DFT (r2SCAN) gives O (C2/m) (at 6 gigapascals) a theoretical smallest direct gap of 1.009 eV.
DFT-PBEsol predicts that Ti4C3Sb (R-3m) has a heat of formation of -0.83 eV per atom.